DFT results

methylated amorphous SiO2 with 2.8 Si-CH3/nm² and 1.4 OH/nm² (model of SiOCH), reaction ethanedithiol → C2H5S2* + H* (by S-H scission, opening one of the surface's Si-O bonds; ethanedithiol = 1,2-ethanedithiol), 1.45 nm² cell / ωB97M-V//r2SCAN+rVV10 (remark: not checked against measurements; one patch of a glass that a learned potential made; the slab may have a lower form) / reaction energy before product desorption, relative to the separated reactants: -0.39 eV
reaction TiI4* + SiH3* → TiI3* + SiH3I* on Si/Ti-terminated C54-TiSi2(131) (axes a < b < c) / optB88-vdW//rev-vdW-DF2 (remark: this method puts whole depositions too far uphill) / ΔE of reaction with adsorbates at infinite separation: 0.43 eV
CCHCHCHCC* + O* → CCCHCHCC* + OH* step on the (321) surface of Mo / RPBE//rev-vdW-DF2 (remark: not checked against measurements) / ΔE of reaction with adsorbates at infinite separation: 0.34 eV
bare Cu(111), reaction Hf(NMe2)4 → C8H23HfN4* + H* (by C-H scission; Hf(NMe2)4 = tetrakis(dimethylamido)hafnium) at a full inhibitor layer of methanethiol (bound by MeSH → CH3S* + ½ H2; 6.1 per nm²), less one molecule per cell,, 1.48 nm² cell / r2SCAN+rVV10 (remark: not checked against measurements; a product has no bond to the surface, and might desorb; the inhibitors move aside, over an unknown barrier) / reaction energy before product desorption, relative to the separated reactants: -0.03 eV
AlN(0001), with NH2 on three in four of the top Al atoms and NH3 on the rest, reaction N-H* + Ru(PhEt)(Et-chd) → N-Ru(PhEt)(Et-chd·H)* (Ru(PhEt)(Et-chd) = (1-ethyl-1,4-cyclohexadiene)(ethylbenzene)ruthenium), 1.00 nm² cell / ωB97M-V//r2SCAN+rVV10 (remark: not checked against measurements; includes a surface proton's move; the polar slab has an unscreened field) / reaction energy before product desorption, relative to the separated reactants: 1.73 eV
NiAl(110) with a terrace Cl coverage of 6.5 nm⁻², etch step *AlCl + *Cl → AlCl2(g) (the Al is an adatom, and takes Cl from the terrace), 0.92 nm² cell / r2SCAN+rVV10 (remark: not checked against measurements) / reaction energy with the adsorbed products as the final state: -0.13 eV / E(adsorbed product, lowest form found) − E(reactant state): -0.54 eV
the reaction Al(N(CH3)2)(C2H5)* → Al(C2H5)* + N(CH3)2* on Al-terminated γ-TiAl(110) / RPBE//rev-vdW-DF2 (remark: this method puts whole depositions too far uphill) / ΔE of reaction with adsorbates at infinite separation: 0.14 eV
reaction ScCp2* + Al(CH3)2Cl2* → Sc(CH3)Cp2* + Al(CH3)Cl2* on Al/Sc-terminated Al3Sc(111) / RPBE//rev-vdW-DF2 (remark: this method puts whole depositions too far uphill) / ΔE of reaction with adsorbates at infinite separation: 0.27 eV
reaction Ta(CH3C(CH2)(CH3)N)(N(CH3)2)3* → Ta(N(CH3)2)3* + CH3C(CH2)(CH3)N* on Al-terminated Al3Ta(110) / optB88-vdW//rev-vdW-DF2 (remark: this method puts whole depositions too far uphill) / ΔE of reaction with adsorbates at infinite separation: 0.60 eV
the reaction cyclo[C(CHC)CHCCHCHCH]* → cyclo[C(CHC)CCCHCHCH]* + H* on Ru(0001) / r2SCAN+rVV10//rev-vdW-DF2 (remark: not checked against measurements) / ΔE of reaction with adsorbates at infinite separation: 0.25 eV
Cu2O(100) with 5.6 bridging OH per nm² (a model of copper's native oxide), reaction Hf(NMe2)4 → Hf(NMe2)3* + NMe2* (Hf(NMe2)4 = tetrakis(dimethylamido)hafnium) at a full inhibitor layer of aniline (bound by aniline + OH* → C6H6N* + H2O; 4.2 per nm²), less one molecule per cell,, 1.43 nm² cell / rev-vdW-DF2//r2SCAN+rVV10 (remark: not checked against measurements; a product has no bond to the surface, and might desorb; a surface atom is drawn up, over an unknown barrier) / reaction energy before product desorption, relative to the separated reactants: -0.27 eV
amorphous MoO3 with 4.1 OH/nm² (model of the native oxide on Mo), reaction O-H* + Ru(chd)(CO)3 → O-Ru(CO)3(chd·H)* (Ru(chd)(CO)3 = tricarbonyl(1,3-cyclohexadiene)ruthenium), 1.46 nm² cell / HSE06-D3(BJ)//r2SCAN+rVV10 (remark: not checked against measurements; one patch of a glass that a learned potential made) / reaction energy before product desorption, relative to the separated reactants: -1.14 eV
clean Si(001)-(2×1) with one subsurface Sb atom just below the reaction site, reaction Si2H6(g) → Si2H5* + H* (dissociative adsorption) at the two atoms of one dimer (bare Si and bare Si), 2.36 nm² cell / rev-vdW-DF2//r2SCAN+rVV10 (remark: not checked against measurements) / E(product) − E(separated reactants): -2.08 eV / energy of the product at the best site found, relative to the separated reactants: -2.33 eV
hydroxylated m-ZrO2(-111) with 4.5 bridging OH/nm², reaction [C4H9S]* + Hf(NMe2)4 → NMe2* + [C4H9S]Hf(NMe2)3 (Hf(NMe2)4 = tetrakis(dimethylamido)hafnium) at a full inhibitor layer of butanethiol (bound by BuSH + OH* → C4H9S* + H2O; 3.0 per nm²), less one molecule per cell,, 1.33 nm² cell / rev-vdW-DF2//r2SCAN+rVV10 (remark: not checked against measurements) / overall energy change of reaction from isolated reactants to isolated products: 0.71 eV
CNH2(ads) → CNH(ads) + H(ads) on the W(110) surface / rev-vdW-DF2 (remark: not checked against measurements) / ΔE of reaction with adsorbates at infinite separation: -0.57 eV
dissociation of adsorbed SiH2CH3 into adsorbed SiHCH3 and an adsorbed H atom on Si-terminated PtSi(011) (axes b < a < c) / optB88-vdW//rev-vdW-DF2 (remark: not checked against measurements) / ΔE of reaction with adsorbates at infinite separation: -0.16 eV
a-Al2O3 (7.2 OH/nm²), reaction O-H* + Mo(NMe2)4 → O-Mo(NMe2)3* + HNMe2 (Mo(NMe2)4 = tetrakis(dimethylamido)molybdenum), 1.11 nm² cell / rev-vdW-DF2//r2SCAN+rVV10 (remark: not checked against measurements; one patch of a glass that a learned potential made; the slab has a lower form) / overall energy change of reaction from isolated reactants to isolated products: -0.61 eV / annealed-surface reaction energy, separated reactants to separated products: -1.14 eV
amorphous HfO2 with 6.7 OH per nm², reaction O-H* + Hf(MeCp)2Me(OMe) → O-Hf(MeCp)2Me* + MeOH (Hf(MeCp)2Me(OMe) = methoxo(methyl)bis(methylcyclopentadienyl)hafnium) at a full inhibitor layer of acetic acid (bound by AcOH + OH* → C2H3O2* + H2O; 6.7 per nm²), less one molecule per cell,, 1.19 nm² cell / optB88-vdW//r2SCAN+rVV10 (remark: not checked against measurements; a surface atom is drawn up, over an unknown barrier; one patch of a glass that a learned potential made; other bonds change too) / overall energy change of reaction from isolated reactants to isolated products: -0.02 eV
the reaction HCOOH* → CHOH* + O* on Rh(111) precovered with 6.0 Cl per nm², 1.01 nm² cell / rev-vdW-DF2 (remark: not checked against measurements) / ΔE of reaction with adsorbates at infinite separation: 0.82 eV
bare TiN(100), reaction [CH3O]* + Mo(NtBu)2(NMe2)2 → NMe2* + [CH3O]Mo(NtBu)2(NMe2) (Mo(NtBu)2(NMe2)2 = bis(tert-butylimido)bis(dimethylamido)molybdenum) at a full inhibitor layer of trimethoxy(propyl)silane (bound by Si(nPr)(OMe)3 → SiC5H13O2* + CH3O*; 1.7 per nm²), less one molecule per cell,, 1.78 nm² cell / r2SCAN+rVV10 (remark: not checked against measurements; in the adsorbed product the ligand only bridges to the surface) / reaction energy before product desorption, relative to the separated reactants: -0.51 eV
CH3N(CH3)CH2CHN(CH2)CH3(a) → CH3N(CH3)CH2CHN(CH)CH3(a) + H(a) on CoAl(110)-Al/Co / optB88-vdW//rev-vdW-DF2 (remark: not checked against measurements) / ΔE of reaction with adsorbates at infinite separation: -0.35 eV
the reaction SiH2OCH(CH2N(CH3)2)(CH3)* → dmap* + SiH2* on Ni/Si-terminated NiSi(111), dmap: 1-dimethylamino-2-propoxide / rev-vdW-DF2 (remark: not checked against measurements) / ΔE of reaction with adsorbates at infinite separation: -0.47 eV
splitting of adsorbed SiCl3I into adsorbed SiCl2I and one chlorine adatom on the silicon-terminated (10-11) plane of hexagonal MoSi2 / RPBE//rev-vdW-DF2 (remark: not checked against measurements; the surface itself rearranges) / ΔE of reaction with adsorbates at infinite separation: -0.39 eV
reaction Mo(NH2)(Cp)* → MoCp(NH)* + H* on Mo/N-terminated β-Mo2N(001) / optB88-vdW//rev-vdW-DF2 (remark: this method puts whole depositions too far uphill) / ΔE of reaction with adsorbates at infinite separation: -0.36 eV
the reaction Ta(HN(CH3)2)(NH2)* → Ta(NH2)* + HN(CH3)2* on N-terminated ε-TaN(10-11) / r2SCAN+rVV10//rev-vdW-DF2 (remark: this method puts whole depositions too far uphill) / ΔE of reaction with adsorbates at infinite separation: -0.23 eV
*SiI2OH → *SiIOH + *I on Mo3Si(110) (Si-terminated) / r2SCAN+rVV10//rev-vdW-DF2 (remark: not checked against measurements) / ΔE of reaction with adsorbates at infinite separation: 0.07 eV
amorphous Si3N4, surface groups: 4.3 NH2/nm² + 4.3 NH/nm², reaction [C4H7O2]* + Hf(NMe2)4 → NMe2* + [C4H7O2]Hf(NMe2)3 (Hf(NMe2)4 = tetrakis(dimethylamido)hafnium) at a full inhibitor layer of butanoic acid (bound by nPrCOOH + NH2* → C4H7O2* + NH3; 4.3 per nm²), less one molecule per cell,, 1.16 nm² cell / ωB97M-V//r2SCAN+rVV10 (remark: not checked against measurements; its edge-sharing tetrahedra may be unusually reactive; one patch of a glass that a learned potential made; the slab has a lower form) / reaction energy before product desorption, relative to the separated reactants: -1.49 eV / overall energy change of reaction from isolated reactants to isolated products: -0.35 eV
*CH3F → *CH3 + *F on NiSi2(111) (Si-terminated) / r2SCAN+rVV10//rev-vdW-DF2 (remark: not checked against measurements) / ΔE of reaction with adsorbates at infinite separation: -3.06 eV
hydrogen-passivated (2×1) reconstruction of the silicon (001) surface, outside the reaction site, reaction SnCl4(g) → SnCl3* + Cl* (dissociative adsorption; SnCl3 goes to the Ge atom and Cl to the Si atom) at the two atoms of one dimer (bare Si and bare Ge), 2.36 nm² cell / HSE06-D3(BJ)//r2SCAN+rVV10 (remark: not checked against measurements) / E(product) − E(separated reactants): -3.43 eV
reaction Rh(CH3CH(CH2)CH3)F* → Rh(CH3CH(CH2)CH3)* + F* on Al/Rh-terminated RhAl(110) / optB88-vdW//rev-vdW-DF2 (remark: this method puts whole depositions too far uphill) / ΔE of reaction with adsorbates at infinite separation: -0.34 eV
*SiI2N(CH3)2 → *SiIN(CH3)2 + *I on TaSi2(10-12) (Si-terminated) / RPBE//rev-vdW-DF2 (remark: not checked against measurements; the surface itself rearranges) / ΔE of reaction with adsorbates at infinite separation: -0.37 eV
the reaction SiH2SiH2* → 2 SiH2* on Ni-terminated δ-Ni2Si(100) (axes b < a < c) / r2SCAN+rVV10//rev-vdW-DF2 (remark: not checked against measurements) / ΔE of reaction with adsorbates at infinite separation: -0.06 eV